Simulation summary

crystal	symmetry	theory	result	expt.
3R-NbS2	-	r2SCAN+rVV10	enthalpy of formation -1.22 eV atom⁻¹	NbS2 (phase not stated): formation enthalpy = -356 kJ/mol, or -1.23 eV/atom (298.15 K)
orthorhombic Li2AgIBr2	Cmc21	r2SCAN+rVV10	E(VB) − E(VB−1) 0.00 eV	-
monoclinic Li2MnF5	C2/c	DFT-HSE06	calculated band gap E_g 4.22 eV	-
Cs2NaNiF6	C2/m	r2SCAN+U	hole effective mass along b 40 m₀	-
C13H11NO	P-1	r2SCAN+rVV10	electron effective mass 8.70 m₀	-
tetragonal ZrMnAs2	P4/nmm	DFT-r2SCAN	d ln M/d ln V 0.74; bulk modulus B 111 GPa	-
orthorhombic Rb2CuPS4	Fddd	r2SCAN+SOC	VB spin splitting 0.00 meV; spin-splitting coefficient α_VB 0.00 eV Å; spin-splitting energy ΔE (CB) 0.00 meV; coefficient α of the linear-in-k spin splitting in the conduction band 0.00 eV Å	-
orthorhombic SrMgF4	Cmc21	DFT-HSE06	calculated minimum vertical gap between the valence and conduction bands 9.15 eV; calculated band gap with SOC 9.12 eV	-
MgW4O12	P1	r2SCAN+U	electron effective mass 1.30 m₀	-
FeIrAl2	Fm-3m	r2SCAN+SOC	magneto-crystalline anisotropy energy density K_MCA 0.77 MJ/m³; magnetic anisotropy ΔE 0.24 meV per magnetic atom	-
monoclinic K2HgSnO4	C2	DFT-r2SCAN	electron effective mass m_e* at 11° from the (001) normal 0.36 m₀; b-axis electron effective mass 0.59 m₀; effective mass of electrons at an angle of 11° to the crystallographic a axis 0.64 m₀	-
CuC4N2H4Cl2	C2/m	r2SCAN+rVV10	electron effective mass 7.90 m₀	-